Simulation summary

hexagonal MnPtGa was studied in DFT-r2SCAN, where its energy lowering from the most stable collinear to a non-collinear spin structure equals 4.0 meV per magnetic atom, its noncollinear stabilization energy with the crystal structure held fixed equals 0.0 meV per magnetic atom, its energy lowering from the most stable planar or collinear to a non-coplanar spin structure equals 0.0 meV per magnetic atom, its energy gain of the lowest magnetic state found (collinear or noncollinear) over the trial's own order equals 4.0 meV per magnetic atom, its angle between the closest noncollinear magnetic moments equals 51 ° and its net magnetic moment per magnetic atom with unconstrained spin directions equals 3.65 μB.
Within DFT-r2SCAN, Mn5FeCo6 (Cmmm) is found to have a bulk modulus B0 of 208 GPa.
Within G0W0 with spin-orbit coupling, Bi6TeO12 (R-3) is found to have a theoretical band gap of 3.56 eV.
Within r2SCAN+rVV10, (NO)(BrF4) (I4cm) is found to have an atomic volume of 14.3 Å³ per atom.
Mg2SbN3 (C2/m) was studied in DFT-r2SCAN, where its shear modulus G equals 137 GPa and its tensile modulus equals 323 GPa.
Within DFT-r2SCAN, Ti3V2Ge3 (P6_3/mcm) is found to have a total magnetic moment per atom of 0.00 Bohr magnetons per atom.
Ba4Hf3O10 (I4/mmm) was studied in a learned potential, quasi-harmonic to first order, on a structure that the potential relaxed and DFT didn't, where its axial thermal expansivity (1/c)(dc/dT) at 300 K from an ML potential equals 8.5 ppm/K.
Within DFT-r2SCAN, Ga8As7N (F-43m) is found to have a bulk modulus B0 of 77 GPa.
Within DFT-r2SCAN, Sc6Co16Si7 (Fm-3m) is found to have a volumetric mass density of 6.39 g/cm³, a decomposition energy ΔEd (compound minus competing phases) of -11 meV/atom, an E_coh per atom of 5.09 eV/atom and a DOS(EF) of 0.67 per eV per atom.
Sc6Ni2In (Immm) was studied in DFT-r2SCAN, where its total magnetic moment per atom equals 0.00 Bohr magnetons per atom.
Na2Se2 (P6_3/mmc) was studied in DFT-HSE06, where its total magnetic moment per atom equals 0.00 Bohr magnetons per atom.
Within DFT-r2SCAN, BaPd2Sn (Pmmn) is found to have a total magnetic moment per atom of 0.00 Bohr magnetons per atom.
Within rev-vdW-DF2, PtThS2 (P3m1) is found to have an E_form of -1.32 eV/atom.
Within r2SCAN+U, CuMgP2O7 (P-1) is found to have a theoretical band gap of 2.48 eV.
Within DFT-r2SCAN, TaIrBe (Pnma) is found to have a shear modulus G of 112 GPa and a tensile modulus of 293 GPa.
VNiAs (Pnma) (double counting: fixed, bands: pbesol, kelvin: 600) was studied in PBEsol+DMFT at 600 K with a fixed double counting, where its magnetic-ion character at the poorer band edge in DMFT, set to 0 if gapless or if a wide band determines the gap equals 0.00 %.